## fluorite CdF2 (space group Fm-3m), (111) surface, 12.7 Å film
DFT (PBE) results
surface energy γ: 0.32 J/m²

## Au1 Cu1 Sn2(001) (space group Pnnm, no. 58), d$_{slab}$ = 4.4 Å
DFT (PBEsol) results
remark: doubtful: it includes the strain energy of another functional's geometry
surface energy γ: 0.83 J/m²